r2SCAN predicts that monoclinic palladium diarsenide (PdAs₂) [C2/c] has a polycrystalline transverse sound velocity of 2.556 km s⁻¹ and a ΘD (elastic) of 312.7 K.
SCAN gives tetragonal Li₂MnSnSe₄ [I4̄] (-1.5% biaxial strain in the (001) plane) a net magnetization of 0.00 μB/atom.
r2SCAN predicts that tetragonal ZrSi₄C₅ [I4̄] (on the lattice of TiSi4C5) has a computed smallest direct gap of 2.336 eV.
r2SCAN gives tetragonal Ta₃Pd₂Zn [P4mm] a formation energy of -0.25 eV atom⁻¹.
r2SCAN predicts that AlBiO3 [C2/m] has a mean high-frequency relative permittivity of 4.939 and an isotropically averaged refractive index n(λ → ∞) of 2.222.
r2SCAN predicts that Ni5ZnSe [P4/mmm] (remark: doubtful) has a bulk resistivity at room temperature of 35.3 micro-ohm cm.
r2SCAN predicts that orthorhombic ordered GaP₀.₂As₀.₆Sb₀.₂ [Imm2] has a harmonic average of the effective mass of holes over crystal directions of 0.124 m_e.
HISS gives AlPt2In [Cmcm] a volume of 17.1 Å3/atom.
r2SCAN+rVV10 predicts that tetragonal Ir₃InAl₂ [P4/mmm] has a density of states within about 0.2 eV of the Fermi energy of 0.271 states/eV per atom.
PBEsol predicts that monoclinic Pb₃SiCl₂ [C2/m] (remark: doubtful: it relaxed to a cell whose proportions differ from the given one's by over 8%) has a computed band gap of 0.00 eV.
r2SCAN+rVV10 gives AlIn3GeO8 [Cm] (on the lattice of AlGa3GeO8) a computed smallest direct gap of 2.722 eV.
PET-OMat-S (machine-learned potential) predicts that Ga5As4Sb [I-4] has an elastic stiffness constant C44 of 46.77 GPa, a polycrystalline Poisson's ratio ν (Hill average) of 0.228, a Vickers hardness HV from an empirical formula of 5.555 GPa, an isotropic aggregate VP of 4.516 km s⁻¹, a polycrystalline transverse sound velocity of 2.680 km s⁻¹ and a ΘD (elastic) of 302.3 K.